Simulation summary

Within SevenNet-l3i5 (machine-learned potential), Sr2BiSbO6 (space group R-3) (remark: doubtful: the cell and its end members may not have kept one structure) is found to have an excess enthalpy over a mechanical mixture of R-3 SrBiO3 and R-3 SrSbO3 of -125.5 meV atom⁻¹.